DFT results

LaZnSi [P-6m2] (biaxially strained by +2% in the (0001) plane) was studied in DFT (r2SCAN), where its strain normal to the (0001) plane equals -1.253 %.
NaGaO<sub>2</sub> [R-3m] (biaxially strained by +3% in the (0001) plane) was studied in DFT (r2SCAN), where its strain normal to the (0001) plane equals -1.383 %.
Al5As2P3 [R3m] (+1.5% biaxial strain in the (0001) plane) was studied in DFT (r2SCAN), where its strain normal to the (0001) plane equals -0.725 %.
Within DFT (r2SCAN), BeZnTe2 [R3m] (+1.5% biaxial strain in the (0001) plane) is found to have a strain normal to the (0001) plane of -0.700 %.
Within DFT (r2SCAN), Mn6N [P-31m] (+1.6% biaxial strain in the (0001) plane) is found to have a strain normal to the (0001) plane of -1.368 %.
V<sub>5</sub>Mo [P-3m1] (biaxially strained by +2.4% in the (0001) plane) was studied in DFT (r2SCAN), where its strain normal to the (0001) plane equals -3.827 %.
Within DFT (r2SCAN), V2SiMoC4 [P3m1] (-0.5% biaxial strain in the (0001) plane) is found to have a strain normal to the (0001) plane of 0.473 %.
Within hybrid DFT (HSE06), LuInSe<sub>2</sub> [R3m] (biaxially strained by -1% in the (0001) plane) is found to have a strain normal to the (0001) plane of 0.555 %.
Within DFT (r2SCAN), Sn<sub>6</sub>SiC [P3m1] (biaxially strained by +1.5% in the (0001) plane) is found to have a strain normal to the (0001) plane of -0.695 %.
CaAl<sub>2</sub>C<sub>2</sub> [P-3m1] (biaxially strained by -3.6% in the (0001) plane) was studied in DFT (r2SCAN), where its strain normal to the (0001) plane equals 1.367 %.
Within hybrid DFT (HSE06), ordered PbSe<sub>0.8</sub>Te<sub>0.2</sub> [R-3m] (biaxially strained by -2% in the (0001) plane) is found to have a strain normal to the (0001) plane of 1.999 %.
Within DFT (r2SCAN), MgAl<sub>2</sub>SnO<sub>6</sub> [R3] (biaxially strained by +1.5% in the (0001) plane) is found to have a strain normal to the (0001) plane of -0.856 %.
Within DFT (r2SCAN), Sc3N2 [P-3m1] (+1% biaxial strain in the (0001) plane) is found to have a strain normal to the (0001) plane of -0.364 %.
Ge<sub>2</sub>Si [P-3m1] (biaxially strained by +1.5% in the (0001) plane) was studied in DFT (r2SCAN), where its strain normal to the (0001) plane equals -0.489 %.
Within hybrid DFT (HSE06), ordered Cd<sub>0.5</sub>Zn<sub>0.5</sub>S<sub>0.5</sub>Se<sub>0.5</sub> [P3m1] (biaxially strained by -2.4% in the (0001) plane) is found to have a strain normal to the (0001) plane of 1.737 %.
K2HfH6 [P-62m] (+0.5% biaxial strain in the (0001) plane) was studied in DFT (r2SCAN), where its strain normal to the (0001) plane equals -0.094 %.
SiGe [P-6m2] (+1% biaxial strain in the (0001) plane) was studied in DFT (r2SCAN), where its strain normal to the (0001) plane equals -0.244 %.
MgCd<sub>2</sub>O<sub>3</sub> [P-3m1] (biaxially strained by -0.75% in the (0001) plane) was studied in DFT (r2SCAN), where its strain normal to the (0001) plane equals 0.591 %.
ScInSe<sub>2</sub> [P6<sub>3</sub>/mmc] (biaxially strained by -2% in the (0001) plane) was studied in hybrid DFT (HSE06), where its strain normal to the (0001) plane equals 1.074 %.
Within DFT (r2SCAN), ordered In<sub>0.5</sub>Al<sub>0.5</sub>Sb [R3m] (biaxially strained by -0.75% in the (0001) plane) is found to have a strain normal to the (0001) plane of 0.397 %.
Within DFT (r2SCAN), Al<sub>2</sub>B<sub>3</sub>N<sub>5</sub> [R3m] (biaxially strained by -2.25% in the (0001) plane) is found to have a strain normal to the (0001) plane of 0.533 %.
Within DFT (r2SCAN), NaBC [P6<sub>3</sub>/mmc] (biaxially strained by +1.5% in the (0001) plane) is found to have a strain normal to the (0001) plane of -0.081 %.
3R-MoTe<sub>2</sub> (biaxially strained by +1.5% in the (0001) plane) was studied in r²SCAN+rVV10, where its strain normal to the (0001) plane equals -1.121 %.
Within DFT (PBEsol), wurtzite CdSe [P63mc] (-1.5% biaxial strain in the (0001) plane) is found to have a strain normal to the (0001) plane of 1.363 %.